First-principles data

PBE0-D3(BJ)//ωB97X-D3(BJ) predicts that the Ru(CO)₄ + C₂H₄ dissociation channel of the isolated Ru(C₂H₄)(CO)₄ molecule (remark: not checked against measurements) has an energy required to break the bond at T = 0 K of 1.24 eV.
CCSD(T)//ωB97X-D3(BJ) predicts that F atom loss from gaseous InF₂(OH) to form InF(OH) (remark: not checked against measurements) has an energy required to break the bond at T = 0 K of 4.53 eV.